Calculated properties

We ran r2SCAN meta-GGA on Al substituting for Co at the Σ11 (113)[1-10] symmetric tilt grain boundary in fluorite CoSi2 (1.07 solute atoms per nm²) and found that its closest Al-Co approach is 2.50 Å, its closest Al-Si approach is 2.51 Å and its normal expansion relative to the clean grain boundary is 0.08 Å.